Simulation summary

We ran HISS on one N atom replacing one O atom in amorphous In-Ga-Zn oxide (In:Ga:Zn atomic ratio 2:3:1) (at an O site with original bond lengths of 1.84 and 1.85 Å (Ga–O) and 2.16 Å (In–O)) (remark: a learned potential made the glass; not checked against measurements, and a related check on crystals missed; a single hole may be bound too weakly; one site in one model) and found that its (+1/0) level's depth below the conduction band minimum is 2.49 eV, its (0/-1) level's depth below the conduction band minimum is 1.18 eV, its (+1/0) level relative to the valence band maximum is 1.21 eV and its (0/-1) level relative to the valence band maximum is 2.53 eV.
We ran DFT-HSE06 on one F atom replacing one O atom in amorphous In-Ga-Zn oxide (In:Ga:Zn atomic ratio 1:3:6) (O site, pre-defect nearest-neighbor distances 1.92 Å (Zn), 1.97 Å (Zn), 2.03 Å (Ga), 2.23 Å (In)) (remark: a learned potential made the glass; not checked against measurements; one site in one model; the ion has left its site, so it's more like an interstitial near a neutral vacancy; a lower form of another sort isn't counted) and found that its (+1/-1) level's depth below the conduction band minimum is -0.36 eV.
We ran DFT-HSE06 on nitrogen substituting for oxygen in amorphous InGaZnO₄ (O site with Ga–O = 1.89 Å, Zn–O = 2.07, 2.15 Å and In–O = 2.13 Å before defect formation) (remark: a learned potential made the glass; not checked against measurements, and a related check on crystals missed; the RPA puts such levels lower in energy; one site in one model) and found that its (+1/-1) level's depth below the conduction band minimum is 0.63 eV.
When self-trapped holes (a peroxide at charge +2) in amorphous In-Ga-Zn oxide (In:Ga:Zn = 4:2:3) (on atoms within a few Å of an O site at the top of the valence band, originally bonded to In at 2.10 Å, In at 2.11 Å, In at 2.17 Å, Zn at 2.34 Å) is calculated with DFT-r2SCAN (remark: a learned potential made the glass; not checked against measurements, and a related check on crystals missed; one site in one model; the holes would rather be in the valence band), the (+2/0) level's depth below the conduction band minimum is 1.36 eV and the (+2/0) level relative to the valence band maximum is -0.10 eV.
When amorphous indium zinc oxide (In:Zn = 5:1 in atomic ratio) with interstitial oxygen (where at net charge 0 the defect is a peroxide dumbbell, its two O ends bound to In at 2.19/2.20/2.64 Å and 2.13/2.29 Å respectively) is calculated with DFT-HSE06 (remark: a learned potential made the glass; not checked against measurements, and a related check on crystals missed; the RPA puts such levels lower in energy; one site in one model; includes a lasting rearrangement of the glass), the (0/-2) level's depth below the conduction band minimum is 0.21 eV.
When self-trapped holes (a peroxide at charge +2) in amorphous In-Zn oxide (In:Zn = 1:1) (on atoms within a few Å of an O site at the top of the valence band, originally bonded to Zn at 1.97 Å, Zn at 2.05 Å, In at 2.15 Å, In at 2.19 Å) is calculated with DD-PBE0 (remark: a learned potential made the glass; not checked against measurements, and a related check on crystals missed; a single hole may be bound too weakly; one site in one model; includes a lasting rearrangement of the glass; a lower form of another sort isn't counted), the (+2/+1) level's depth below the conduction band minimum is 0.67 eV, the (+1/0) level's depth below the conduction band minimum is 1.94 eV, the (+2/+1) level relative to the valence band maximum is 2.09 eV and the (+1/0) level relative to the valence band maximum is 0.82 eV.
When N on O's site in amorphous Ga-Zn oxide (Ga:Zn = 2:1) (at an O site originally bonded to Ga at 1.81 Å, Ga at 1.88 Å, Zn at 1.99 Å) is calculated with DFT-r2SCAN (remark: a learned potential made the glass; not checked against measurements, and a related check on crystals missed; a single hole may be bound too weakly; one site in one model), the (+1/0) level's depth below the conduction band minimum is 1.47 eV, the (0/-1) level's depth below the conduction band minimum is 0.61 eV, the (+1/0) level relative to the valence band maximum is 0.62 eV and the (0/-1) level relative to the valence band maximum is 1.48 eV.
When an O₂_i molecule in a-In-Ga-Zn-O at an In:Ga:Zn atomic ratio of 2:1:1 (averaged over sites neighbouring voids) is calculated with HSE06 (relaxed in HSE06) (remark: a learned potential made the glass; not checked against measurements, and a related check on crystals missed), the (0/-2) level's depth below the conduction band minimum is 0.55 eV, the (0/-1) level's depth below the conduction band minimum is 0.62 eV and the (-1/-2) level's depth below the conduction band minimum is 0.49 eV.
When one N atom replacing one O atom in amorphous In-Ga-Zn oxide (In:Ga:Zn atomic ratio 1:3:2) (original O-site coordination: 1 Ga + 3 Zn at 1.89, 1.99, 1.99 and 2.00 Å, respectively) is calculated with DD-PBE0 (remark: a learned potential made the glass; not checked against measurements, and a related check on crystals missed; one site in one model), the (+1/-1) level's depth below the conduction band minimum is 1.42 eV and the (+1/-1) level relative to the valence band maximum is 2.44 eV.
We ran DFT-HSE06 on amorphous gallium zinc oxide (Ga:Zn = 1:2 in atomic ratio) with interstitial hydrogen (averaged across sites) (remark: a learned potential made the glass; not checked against measurements; the RPA puts such levels lower in energy) and found that its conduction band minimum minus the (+1/-1) transition level (hydride centers only at charge -1) is -0.44 eV.
We ran DFT-HSE06 on interstitial O in non-crystalline Ga₂O₃ (site where the 0 charge state forms a peroxide anion, each O coordinated to two Ga, at 1.92 and 2.08 Å for one O and 1.89 and 2.10 Å for the other) (remark: a learned potential made the glass; not checked against measurements, and a related check on crystals missed; the RPA puts such levels lower in energy; one site in one model; includes a lasting rearrangement of the glass) and found that its (0/-2) level's depth below the conduction band minimum is 1.67 eV.
We ran HISS on amorphous indium zinc oxide (In:Zn = 1:5 in atomic ratio) with interstitial hydrogen (averaged across sites) (remark: a learned potential made the glass; not checked against measurements) and found that its conduction band minimum minus the (+1/-1) transition level (hydride centers only at charge -1) is -0.62 eV.
We ran HSE06 (relaxed in HSE06) on interstitial H in amorphous In-Ga-Zn-O with an In:Ga:Zn atomic ratio of 1:1:4 (realization no. 4 of the 156-atom cell) (remark: a learned potential made the glass; not checked against measurements; the RPA puts such levels lower in energy) and found that its (+1/-1) CTL below the CBM (minimum-energy site for each charge, hydridic H only at -1) is -0.48 eV and its E_C − ε(+1/-1) with each charge state at its lowest-energy site is 0.02 eV.
When a substitutional nitrogen impurity (N_O) in an amorphous oxide of Ga and Zn in the atomic ratio 5:1 (at an O site with original bond lengths of 1.80 and 1.83 Å (Ga–O) and 2.03 Å (Zn–O)) is calculated with DD-PBE0 (remark: a learned potential made the glass; not checked against measurements, and a related check on crystals missed; one site in one model), the (+1/-1) level's depth below the conduction band minimum is 2.01 eV and the (+1/-1) level relative to the valence band maximum is 2.80 eV.
We ran HISS on amorphous indium gallium oxide (In:Ga = 2:1 in atomic ratio) with interstitial oxygen (where, in charge state 0, a peroxide bond joins an O with 2.14 and 2.15 Å bonds to In and an O with 2.27, 2.28 and 2.63 Å bonds to In) (remark: a learned potential made the glass; not checked against measurements, and a related check on crystals missed; a single hole may be bound too weakly; one site in one model; a lower form of another sort isn't counted) and found that its (-1/-2) level's depth below the conduction band minimum is 1.80 eV and its (-1/-2) level relative to the valence band maximum is 1.46 eV.
When self-trapped holes (a peroxide at charge +2) in amorphous In-Ga-Zn oxide (In:Ga:Zn = 2:1:2) (on atoms within a few Å of an O site at the top of the valence band, originally bonded to Zn at 1.91 Å, Zn at 1.95 Å, In at 2.04 Å, Zn at 2.22 Å) is calculated with DFT-HSE06 (remark: a learned potential made the glass; not checked against measurements, and a related check on crystals missed; a single hole may be bound too weakly; one site in one model), the (+2/+1) level's depth below the conduction band minimum is 1.56 eV, the (+1/0) level's depth below the conduction band minimum is 1.93 eV, the (+2/+1) level relative to the valence band maximum is 0.83 eV and the (+1/0) level relative to the valence band maximum is 0.45 eV.